crystal, space group, theory, remark, result
AlGa3Se2S2, "P3m1, No. 156", evGW@r²SCAN, -, calculated largest energy gap near the Fermi level 2.342 eV; calculated HOMO-LUMO energy gap ΔEHL 2.342 eV
pyrochlore Sc2Si2O7, Fd-3m, OFR2, doubtful: it includes the strain energy of another functional's geometry, ΔHf -3.20 eV atom⁻¹